According to r2SCAN meta-GGA, monoclinic Ir1 Ni5 Rh4 (C2/m, no. 12) has a K$_{0}$ of 240 GPa.
At the r2SCAN meta-GGA level, ScMoC2 (R-3m) shows a K$_{0}$ of 257 GPa.
According to r2SCAN meta-GGA, Ni4Pt5Zn (P4/mmm) has a K$_{0}$ of 222 GPa.
According to r2SCAN meta-GGA, Zr5Si2Sb2 (Cmce) has a K$_{0}$ of 119 GPa.